First-principles data

r2SCAN meta-GGA gives Sr2Ni4InAs3 (space group P-4m2) a mean Bader basin volume (Sr) of 17.3 Å³, a mean Bader basin volume (Ni) of 14.8 Å³, a mean Bader basin volume (In) of 19.6 Å³ and a mean Bader basin volume (As) of 21.7 Å³. r2SCAN+rVV10 gives RbCH4 (space group Pnma) a mean Bader basin volume (Rb) of 84.9 Å³, a mean Bader basin volume (C) of 13.0 Å³ and a mean Bader basin volume (H) of 9.7 Å³. r2SCAN meta-GGA gives TaNiIrZn (space group F-43m) a mean Bader basin volume (Ta) of 12.7 Å³, a mean Bader basin volume (Ni) of 12.4 Å³, a mean Bader basin volume (Ir) of 20.3 Å³ and a mean Bader basin volume (Zn) of 11.0 Å³. r2SCAN meta-GGA gives VMo2Cr (space group P4/mmm) a mean Bader basin volume (V) of 10.3 Å³, a mean Bader basin volume (Mo) of 16.8 Å³ and a mean Bader basin volume (Cr) of 11.8 Å³. r2SCAN+rVV10 gives Tl2SnS2 (space group P2_1/c) a mean Bader basin volume (Tl) of 29.8 Å³, a mean Bader basin volume (Sn) of 23.9 Å³ and a mean Bader basin volume (S) of 27.6 Å³. r2SCAN+rVV10 predicts that C7H4AgNO5 (space group P2_1/c) has a mean Bader basin volume (Ag) of 18.3 Å³, a mean Bader basin volume (C) of 8.7 Å³, a mean Bader basin volume (O) of 15.2 Å³, a mean Bader basin volume (N) of 7.0 Å³ and a mean Bader basin volume (H) of 4.6 Å³. r2SCAN meta-GGA gives BaPaPN4 (space group P2_1/m) a mean Bader basin volume (Ba) of 25.4 Å³, a mean Bader basin volume (Pa) of 16.3 Å³, a mean Bader basin volume (P) of 3.5 Å³ and a mean Bader basin volume (N) of 15.9 Å³. r2SCAN meta-GGA predicts that FePdAl2 (space group P4/mmm) has a mean Bader basin volume (Fe) of 18.8 Å³, a mean Bader basin volume (Pd) of 20.7 Å³ and a mean Bader basin volume (Al) of 6.2 Å³. r2SCAN+rVV10 predicts that C6H10N2Na2O10S2Zn (space group P2_1/c) has a mean Bader basin volume (Na) of 8.6 Å³, a mean Bader basin volume (Zn) of 9.1 Å³, a mean Bader basin volume (C) of 6.7 Å³, a mean Bader basin volume (O) of 16.7 Å³, a mean Bader basin volume (N) of 13.1 Å³ and a mean Bader basin volume (H) of 5.1 Å³. r2SCAN+rVV10 gives Sc4SnTe3 (space group I4/mmm) a mean Bader basin volume (Sc) of 12.5 Å³, a mean Bader basin volume (Sn) of 38.4 Å³ and a mean Bader basin volume (Te) of 37.8 Å³. r2SCAN meta-GGA gives ScTaNbO6 (space group P4_2nm) a mean Bader basin volume (Sc) of 8.4 Å³, a mean Bader basin volume (Ta) of 9.0 Å³, a mean Bader basin volume (Nb) of 10.4 Å³ and a mean Bader basin volume (O) of 13.2 Å³. r2SCAN+rVV10 gives YMnTe3 (space group P2_1/m) a mean Bader basin volume (Y) of 16.4 Å³, a mean Bader basin volume (Mn) of 13.4 Å³ and a mean Bader basin volume (Te) of 37.0 Å³. r2SCAN meta-GGA predicts that Sr2AgIn12 (space group P4/nbm) has a mean Bader basin volume (Sr) of 22.3 Å³, a mean Bader basin volume (Ag) of 22.3 Å³ and a mean Bader basin volume (In) of 29.0 Å³. r2SCAN meta-GGA predicts that La3AsO3 (space group R-3) has a mean Bader basin volume (La) of 22.2 Å³, a mean Bader basin volume (As) of 39.2 Å³ and a mean Bader basin volume (O) of 16.4 Å³. r2SCAN meta-GGA gives SnTa(PO4)3 (space group R3c) a mean Bader basin volume (Sn) of 9.1 Å³, a mean Bader basin volume (Ta) of 8.9 Å³, a mean Bader basin volume (P) of 2.7 Å³ and a mean Bader basin volume (O) of 16.5 Å³. r2SCAN meta-GGA gives BaSr2Ag (space group Cmcm) a mean Bader basin volume (Ba) of 44.0 Å³, a mean Bader basin volume (Sr) of 40.6 Å³ and a mean Bader basin volume (Ag) of 58.2 Å³.